PBEsol gives K2CsOI (P4/mmm) (remark: doubtful: the cell and its end members may not have kept one structure) an energy of mixing ΔE_mix (reference states: K3OI and Cs3OI, both in space group Pm-3m) of 18.32 meV per atom.